First-principles data

At the DFT-PBEsol level, Ga$_2$Ni$_2$Li$_2$Si (R-3m) shows a volumetric mass density of 5.92 g/cm3, an energy above the convex hull of competing phases of 66 meV per atom and a total density of states (TDOS) at E$_F$ of 0.23 per eV per atom.